First-principles data

- low quartz (silicon dioxide), Cu<sub>i</sub>-C<sub>Si</sub> pair, charge +1, C2 symmetry, local vibrational mode: the highest of 4: PBEsol at r²SCAN's lattice (remark: its lab check passed, but had no case like this; the structure may be metastable in r2SCAN; may lie within the host's longitudinal optical band) harmonic wavenumber 1216 cm-1
- diamond cubic silicon (Fd-3m, cubic), N<sub>i</sub>-Ge<sub>Si</sub> pair, charge -1, C1 symmetry, local vibrational mode: the 2nd highest of 2: HSE06 at r²SCAN's lattice harmonic wavenumber (64-site cell, one k-point) 694 cm-1